{"compound": "InGaS2 (indium gallium sulfide)", "system": "2D sheet", "method": "MS2", "ΔH_f [eV atom⁻¹]": -0.61}
{"compound": "moganite (SiO2)", "method": "GGA-PBE", "ΔH_f [eV atom⁻¹]": -2.80, "experiment": "SiO2 (alpha, P3121): formation enthalpy -910.94 kJ/mol (298 K)"}
{"compound": "TiSiO4", "space_group": "F-43m", "method": "LAK", "ΔH_f [eV atom⁻¹]": -3.14}
{"compound": "BaZrGa2Pb2 intermetallic", "space_group": "Amm2", "method": "PET-OMat-S (machine-learned potential)", "ΔH_f [eV atom⁻¹]": -0.23}
{"compound": "Ca3ZnO4 (calcium zinc oxide)", "space_group": "R-3m", "method": "GGA-PBE", "ΔH_f [eV atom⁻¹]": -2.52}
{"compound": "TaNb3N4 (tantalum niobium nitride)", "space_group": "R-3m", "method": "r²SCAN", "ΔH_f [eV atom⁻¹]": -1.08}
{"compound": "CuZn6O7", "space_group": "R3m", "method": "rev-vdW-DF2", "remark": "doubtful: it includes the strain energy of another functional's geometry", "ΔH_f [eV atom⁻¹]": -1.42}
{"compound": "CsRbMg2Cl6 (cesium rubidium magnesium chloride)", "space_group": "P-6m2", "method": "PET-MAD-S 1.6+D3(BJ) (machine-learned potential)", "ΔH_f [eV atom⁻¹]": -2.33}
{"compound": "ZrTi2N3 (zirconium titanium nitride)", "space_group": "P-3m1", "method": "GGA-PBEsol", "remark": "doubtful: it includes the strain energy of another functional's geometry", "ΔH_f [eV atom⁻¹]": -1.92}
{"compound": "FeCoSi2 (iron cobalt silicide)", "space_group": "P21", "method": "LDA", "remark": "doubtful: it includes the strain energy of another functional's geometry", "ΔH_f [eV atom⁻¹]": -0.73}
{"compound": "Zr3GeO8", "space_group": "Pmm2", "method": "MACE-MPA-0 (machine-learned potential)", "ΔH_f [eV atom⁻¹]": -2.98}
{"compound": "MgGeO2", "space_group": "Amm2", "method": "LDA", "remark": "doubtful: it includes the strain energy of another functional's geometry", "ΔH_f [eV atom⁻¹]": -2.02}